Calculated properties

DFT (LDA) gives a N-on-O substitution (N_O) (3-fold site) in rhombohedral SnMn₂ZnO₆ [No. 146] (substituted fraction x = 1/24) a total spin moment ms of the cell of 31 Bohr magnetons and a largest local spin magnetic moment μ_spin of 4.370 Bohr magnetons.